DFT results

Fe5Ni (space group Cmmm)
functional: r2SCAN
G: 77.8 GPa
elastic modulus (E): 205 GPa
ν: 0.32
crystallographic density D_x: 8.05 g/cm^3
bulk modulus B: 185 GPa
elastic anisotropy (universal index): 1.1

BaBiF7 (space group Pa-3)
functional: r2SCAN
G: 22.4 GPa
elastic modulus (E): 58.5 GPa
ν: 0.31
crystallographic density D_x: 6.27 g/cm^3
bulk modulus B: 50.7 GPa
elastic anisotropy (universal index): 0.95

LaRu2SiAs (space group I4mm)
functional: r2SCAN
G: 83.4 GPa
elastic modulus (E): 206 GPa
ν: 0.23
crystallographic density D_x: 8.10 g/cm^3
bulk modulus B: 122 GPa
elastic anisotropy (universal index): 0.43

Bi3Sb2 (space group Cm)
functional: r2SCAN+rVV10
G: 20.4 GPa
elastic modulus (E): 51.7 GPa
ν: 0.26
crystallographic density D_x: 8.58 g/cm^3
bulk modulus B: 33.1 GPa
elastic anisotropy (universal index): 2.5

Hf2InZn2 (space group Cmmm)
functional: r2SCAN
G: 71.2 GPa
elastic modulus (E): 178 GPa
ν: 0.25
crystallographic density D_x: 10.9 g/cm^3
bulk modulus B: 117 GPa
elastic anisotropy (universal index): 0.31

Pd8In2Bi (space group P4/mmm)
functional: r2SCAN
G: 47.3 GPa
elastic modulus (E): 128 GPa
ν: 0.35
crystallographic density D_x: 11.3 g/cm^3
bulk modulus B: 144 GPa
elastic anisotropy (universal index): 0.90

HfPd2Zn (space group I4/mmm)
functional: r2SCAN
G: 54.7 GPa
elastic modulus (E): 148 GPa
ν: 0.35
crystallographic density D_x: 12 g/cm^3
bulk modulus B: 168 GPa
elastic anisotropy (universal index): 2.2

Ba2O2Sb2Zn3 (space group I4/mmm)
functional: r2SCAN
G: 29.2 GPa
elastic modulus (E): 75.4 GPa
ν: 0.29
crystallographic density D_x: 6.43 g/cm^3
bulk modulus B: 56.6 GPa
elastic anisotropy (universal index): 0.69

low-temperature tetragonal (LTT) Nd2NiO4
functional: r2SCAN+U
G: 52.3 GPa
elastic modulus (E): 140 GPa
ν: 0.34
crystallographic density D_x: 7.41 g/cm^3
bulk modulus B: 145 GPa
elastic anisotropy (universal index): 4.2

AlTb2 (space group Pnma)
functional: r2SCAN
G: 29.8 GPa
elastic modulus (E): 75.9 GPa
ν: 0.28
crystallographic density D_x: 7.19 g/cm^3
bulk modulus B: 56.1 GPa
elastic anisotropy (universal index): 0.43

Cu4PdZn (space group C2/m)
functional: r2SCAN
G: 54.8 GPa
elastic modulus (E): 148 GPa
ν: 0.35
crystallographic density D_x: 9.54 g/cm^3
bulk modulus B: 159 GPa
elastic anisotropy (universal index): 1.5

BSn3Zr5 (space group P63/mcm)
functional: r2SCAN
G: 82.0 GPa
elastic modulus (E): 199 GPa
ν: 0.21
crystallographic density D_x: 7.40 g/cm^3
bulk modulus B: 116 GPa
elastic anisotropy (universal index): 0.01

Co6O5F7 (space group P1)
functional: r2SCAN+U
G: 58.3 GPa
elastic modulus (E): 155 GPa
ν: 0.33
crystallographic density D_x: 5.01 g/cm^3
bulk modulus B: 149 GPa
elastic anisotropy (universal index): 1.4

CoCu3Pt12 (space group P4/mmm)
functional: r2SCAN
G: 83.9 GPa
elastic modulus (E): 226 GPa
ν: 0.35
crystallographic density D_x: 18.6 g/cm^3
bulk modulus B: 245 GPa
elastic anisotropy (universal index): 0.36

AlMnPt2 (space group P4/mmm)
functional: r2SCAN
G: 86.7 GPa
elastic modulus (E): 225 GPa
ν: 0.30
crystallographic density D_x: 13.5 g/cm^3
bulk modulus B: 188 GPa
elastic anisotropy (universal index): 0.47

Li6ZnO4 (space group P42/nmc)
functional: r2SCAN
G: 65.8 GPa
elastic modulus (E): 160 GPa
ν: 0.22
crystallographic density D_x: 2.92 g/cm^3
bulk modulus B: 94.8 GPa
elastic anisotropy (universal index): 0.01